First-principles data

With DFT (r2SCAN), we obtain for the (2-1-12) surface of Hf6N [P-31c] a work function of 3.96 eV. Calculations on a Hf$_2$Si(211) slab [I4/mcm] with DFT (LDA) yield a work function of 4.39 eV. Calculations on an AuHf$_7$O$_{16}$(010) slab [P1] with DFT (r2SCAN) (remark: may be polar) yield a surface energy of 1.18 J/m². With DFT (r2SCAN), we obtain for a Ca$_2$Pd$_9$Ge$_3$(10-1) slab [C2/c] (remark: on (10−1), with the saddle 0.64 eV below the gas) a barrier to splitting gaseous H2S in r2SCAN of 0.00 eV. With r2SCAN+rVV10, we obtain for In$_4$Sb$_2$Se$_9$ [P2$_1$/m] an energy of formation of -0.55 eV per atom. Calculations on a Ta$_2$B(310) slab [I4/m] with DFT (r2SCAN) yield a surface energy of 3.40 J/m². Calculations on IrP$_3$O$_9$ [P-1] with hybrid DFT (HSE06) yield an energy of formation of -1.91 eV per atom. With DFT (r2SCAN), we obtain for CaZr$_3$N$_4$ [Pm-3m] an energy of formation of -1.80 eV per atom. Calculations on an IrAl$_{31}$Bi$_{16}$Sb$_{16}$(30-1) slab [C2] with r2SCAN+rVV10 yield a surface energy of 0.79 J/m². Calculations on In2AsP [I-42d] with the study of doping limits (r2SCAN, against HSE06's band edges) yield a n-type doping limit below the conduction-band bottom of -1.15 eV and a p-type doping limit above the valence-band top of -0.51 eV. With DFT (r2SCAN), we obtain for Sr$_3$Mg$_2$In$_9$ [Immm] a calculated band gap of 0.00 eV. Calculations on NbO [Pm-3m] with DFT (r2SCAN) yield a density of 7.23 g/cm³, an energy above competing phases of -52 meV/atom, a cohesive energy of 6.83 eV/atom and a states at Fermi level of 0.35 per eV per atom. Experiment gives it a density of 7.3 g/cm³ (cubic, theoretical density) and a cohesive energy of 7.3 eV per atom (heat of atomization of crystalline solid). With DFT (r2SCAN), we obtain for a GdNiAl$_2$(010) slab [Cmcm] an adsorption energy of F by r2SCAN of -2.949 eV. With DFT (r2SCAN), we obtain for the (201) surface of CaPd4Sb2 [P42/mnm] a surface energy of 0.98 J/m². With r2SCANh, we obtain for Ag$_8$MgAl$_7$O$_{16}$ [P-3m1] a net moment of 0.03 μB per atom. With DFT (r2SCAN), we obtain for fergusonite DyNbO$_4$ a density of 7.20 g/cm³ and an energy above competing phases of -114 meV/atom.